Computed values

compound; space group; case; method; remark; result
freestanding 2H-phase MoS₂ monolayer with one Mo atom replaced by Ta under 2% in-plane biaxial tension; -; -; HSE06; not checked against measurements; neutral formation energy with elemental references body-centred cubic tantalum and molybdenum -0.63 eV
SiO₂ on (001)-oriented Si₀.₇₅Ge₀.₂₅ strained to match the silicon lattice; -; "Si atom (bonded to 1 H at 1.47 Å, 2 Si at 2.33 Å and 1 Ge at 2.37 Å; 1.0 Å into the Si0.75Ge0.25 from the interface) in a stack"; PBEsol ΔSCF on HSE06 geometries; "atoms' shifts narrowly missed their lab check; one small model of the interface; the alloy is an ordered stand-in; the frozen core made Si's shifts 12% too large in test molecules"; "core-level shift (CLS) of Si 2p from its mean binding energy at interior sites of the Si₀.₇₅Ge₀.₂₅ -0.06 eV; initial-state Si 2p binding-energy shift with respect to the average line position in the Si₀.₇₅Ge₀.₂₅ interior -0.40 eV; ΔBE(Si 2p) from final-state screening (vs. Si₀.₇₅Ge₀.₂₅ interior average) 0.34 eV"
a-InGaZnO₄ cooled at a rate of 270 × 10¹² K/s; -; "In atom (neighbours O at 2.05, 2.09, 2.11, 2.13 and 2.16 Å; nearest metal Zn at 3.07 Å; 2.3 Å from the defect) at an O vacancy (charge +2; the missing O was bonded to 3 In and 1 Ga; nearest metals In at 2.2 Å, In at 2.3 Å, Ga at 2.3 Å, In at 2.7 Å and In at 3.4 Å)"; r2SCAN; "not checked against measurements; a learned potential made the glass; the structure isn't a minimum in HSE06; without the cell's charged background, about 0.2 eV higher per unit of positive charge; with the core hole its sign may differ"; "initial-state In 1s core-level shift (CLS) from the mean In binding energy in the defect-free film 0.14 eV; defect-induced initial-state shift in the In 1s binding energy of the same atom 0.60 eV"
free pair of neutral aluminum and tungsten atoms; -; most stable electronic state found, E = 0 for the dissociated atoms; scalar-relativistic Hartree-Fock; not checked against measurements; "interatomic potential at 0.6 Å 759.0 eV; interatomic potential at 0.7 Å 447.3 eV; interatomic potential at 0.8 Å 281.9 eV"
rutile SnO2; P42/mnm; interstitial H, with the pure elements as reservoirs; rev-vdW-DF2 with HSE06 band edges; not checked against measurements; "midgap formation energy -1.18 eV; thermodynamically stable charge state at EF = E_VBM + Eg/2 1 e"
V_O defect in the interface region of a-SiO₂ on a-InGaZnO₄; -; layer: amorphous SiO₂, distance from interface 2: 3.0 Å, bonded atoms: 2 Si; r2SCAN; "one site in one model; not converged with the cell's size; the same calculation in HSE06 missed its lab check"; effective correlation energy U for defect charge q = +1 -3.01 eV
Ruddlesden-Popper Sr3Ti2O7; -; (001) film at +0.5% biaxial strain, space group I4/mmm, the ideal Ruddlesden-Popper cell's axes a ≤ b, single domain at 0 K and fixed strain; LDA; the same calculation in r2SCAN+rVV10 missed its lab check; "isotropic average of the static dielectric tensor 130; out-of-plane static dielectric constant 25.9; εa(0) 181; static εr along b 181; static dielectric constant along c 25.9"
SiH2(NMe2)2 adsorbed on hydroxylated α-Al2O3(0001), with 15.3 bridging OH per nm²; -; adsorbed as the whole molecule, 0.73 per square nanometre; r2SCAN+rVV10; -; "net charge of the adsorbed species by Bader partitioning 0.04 e; vacuum energy level shift on adsorption -0.15 eV"
zinc(0001); -; -; PBEsol; -; work function 3.94 eV
process HF + Si(OH)₃(OGe(OH)₃) → Si(OH)₄ + GeF(OH)₃ in the aqueous phase; -; in pure water, 1 M undissociated molecules, continuum solvation only; r2SCAN-D4/SMD//B3LYP-D4; "checked against only a few measurements; the continuum hydrates HF too weakly"; G(products) − G(reactants) at 25 °C -28.9 kJ/mol
clean C54-TiSi₂(001) slab; -; Cl atom (bonded to Ti of the surface) of reacted SiMe3Cl (split into C3H9Si (on Si and Ti) and Cl (on Ti)), surface concentration Γ = 0.64 nm⁻²; r2SCAN ΔSCF on r2SCAN+rVV10 geometries; "not checked against measurements; the thin slab distorts; the surface is metastable, as it has a lower form; other products may be lower"; "core-level Cl 2p3/2 binding-energy shift (relative to Cl bonded to Si in gaseous SiMe3Cl, after adding the adsorbate-free surface's work function) -3.40 eV; initial-state part of the Cl 2p3/2 shift (relative to Cl bonded to Si in gaseous SiMe3Cl, after adding the adsorbate-free surface's work function) -0.60 eV; final-state (screening) part of the Cl 2p3/2 shift (relative to Cl bonded to Si in gaseous SiMe3Cl, after adding the adsorbate-free surface's work function) -2.80 eV"
amorphous SiC:H with a hydrogen content of 42 at.% (simulation cell Si₄₀C₄₄H₆₀); -; reaction Si-C + H2O → Si-OH + H-C of one molecule with one Si-C bond, at one 1.86 Å bond picked as typical, with the attacked Si bonded to 1 H and 3 C, and the leaving C to 4 Si at angles of 95°, 104° and 109° to the bond, in the product; r2SCAN+rVV10; the glass is a bond-switching model; "QTAIM charge of the attacked Si center 2.85 e; net Bader charge on the departing C -1.95 e; atoms-in-molecules (AIM) net charge of the molecule's oxygen -1.44 e; Bader charge on the transferred H atom -0.06 e"
gaseous Zr(MeCp); -; name: (methylcyclopentadienyl)zirconium; ωB97M-V//ωB97X-D3(BJ); a ground state's spin is unsure; ground-state multiplicity 4
amorphous In-Ga-Zn oxide (In:Ga:Zn = 3:1:2); -; "In atom (bonded to 6 O; 3.58 Å from the defect) at an O vacancy holding two H (charge +2; as one H on metal and a hydroxyl; the missing O was bonded to 1 In, 1 Ga and 2 Zn; nearest metals Zn at 1.7 Å, Ga at 2.0 Å, Zn at 2.1 Å, In at 3.0 Å and Ga at 3.4 Å)"; HSE06 on r2SCAN geometries; "such values missed their lab check, which had only other elements; a learned potential made the glass; includes a lasting rearrangement of the glass; the sign means little, as η is near 1"; indium-115 quadrupolar coupling C_Q 322 MHz
the gas-phase dissociative electron attachment e⁻ + InF(NH2) → In(NH2) + F⁻; -; -; CCSD(T)//ωB97X-D3(BJ); not checked against measurements; thermodynamic threshold (T = 0 K) -0.25 eV
ZnO; -; N-F pair (N_{O}–F_{O}), charge +1, spin 1/2, about Cs symmetry, nucleus: O with 4 Zn at 1.97 to 1.99 Å, 3.16 Å from the atom with the most spin, mean of 2 alike; r2SCAN on HSE06 geometries; in a test radical the isotropic part was over 25% off the all-electron value; "¹⁷O Fermi contact term -13.4 MHz; uniaxial hyperfine constant b of the oxygen-17 nucleus (A∥ = a + 2b) -9.36 MHz"
slab model of the monoclinic ZrO₂ (011) surface (P21/c, free-standing, 8 cation layers); -; H₂O uptake: 5 per 38 Å² per face; one-shot HSE06 on r2SCAN+rVV10 orbitals and geometries; "not checked against measurements; some molecules are loosely bound and turn easily; sensitive to the arrangement of H; the k-mesh can miss a band edge"; "two-surface average ionization energy (IE) 6.70 eV; average electron affinity (EA) of the top and bottom surfaces 1.10 eV; theoretical band-gap energy (counting any surface states) 5.60 eV"
Si2ON2; Cmc21; interstitial Ru; DD-RSH-CAM; "a lower state may be missing; a charge may not be stable; this method missed its lab check on levels"; "ZPL (h⁺ capture at q = 0) 5.08 eV; Franck–Condon shift for hole capture at charge 0 2.90 eV; average phonon energy for hole capture in charge state 0 49 meV; classical barrier height Eb for nonradiative h⁺ capture at q = 0 0.41 eV; emission peak energy for radiative hole capture in charge state 0 2.18 eV; 300 K emission peak width (FWHM) for capture of a VBM hole by the 0 charge state 1.03 eV"
cleavage of the Si–N bond of the silicon nitride cluster model SiF₃-NHSiH₃ by HF in aqueous solution; -; 3 additional explicit H₂O, etchant at 1 mol L⁻¹, associative reaction path; ωB97M-V/SMD//B3LYP-D4; "this method missed its lab check; ωB97M-V's Si-N barriers are far below those from measured etch rates"; "contribution of the gas-phase electronic energy to Δ‡G at T = 25 °C 93.5 kJ/mol; continuum solvation correction ΔΔG_solv to the free-energy barrier at 25 °C -31.9 kJ/mol; ΔZPVE term in ΔG‡ (25 °C) -11.3 kJ/mol; thermal enthalpy contribution to ΔG‡ at 25 °C 1.6 kJ/mol; entropic barrier −TΔS‡ at 25 °C -6.2 kJ/mol"
HfZrO4; Pc; vacancy of O next to a vacancy of O, an ordered alloy, in its lowest form at each charge; HSE06; not checked against measurements; "shift of the defect formation energy on -1.5% hydrostatic volume change, q = +2, Fermi level pinned at the valence band maximum -54 meV; shift of the defect formation energy on +1.5% hydrostatic volume change, q = +2, Fermi level pinned at the valence band maximum 23 meV; change in defect formation energy at -2% biaxial strain in the (001) plane for charge state +2, with the Fermi level at the VBM -188 meV; change in defect formation energy at +2% biaxial strain in the (001) plane for charge state +2, with the Fermi level at the VBM -14 meV; change in defect formation energy at -1% strain under uniaxial stress along [100], charge state +2, Fermi level at the VBM -13 meV; change in defect formation energy at +1% strain under uniaxial stress along [100], charge state +2, Fermi level at the VBM -5 meV"
AlN; -; vacancy-C pair (V_{N}–C_{N}), charge +3, spin 1/2, about Cs symmetry, nucleus: Al with 3 N at 1.88 to 1.89 Å and 1 C at 1.93 Å, 1.93 Å from the atom with the most spin; PBEsol on HSE06 geometries; -; "²⁷Al quadrupolar coupling constant -3.89 MHz; Voronoi atomic spin population ρ 0.005 electrons"
vapor-phase elimination of atomic I from SiFClBrI to give SiFClBr; -; -; ωB97M-V//ωB97X-D3(BJ); not checked against measurements; bond dissociation energy at 0 K 3.13 eV
amorphous In-Ga-Zn-O (In:Ga:Zn = 5:1:3); -; "Ga atom (bonded to 4 O; 2.93 Å from the defect) at an O vacancy (charge +2; the missing O was bonded to 1 In, 1 Ga and 2 Zn; nearest metals Zn at 2.0 Å, Zn at 2.3 Å, In at 2.6 Å, Ga at 2.9 Å and Ga at 3.2 Å)"; HSE06 on r2SCAN geometries; "such values missed their lab check; a learned potential made the glass; includes a lasting rearrangement of the glass"; ⁷¹Ga quadrupolar coupling constant C_Q 18.8 MHz
CHF₂⁺ formation via neutral loss of OCH₃ from CHF₂OCH₃⁺ in the gas phase; -; parent molecule: difluoromethyl methyl ether; ωB97M-V//ωB97X-D3(BJ); not checked against measurements; dissociation energy (T = 0 K) 1.92 eV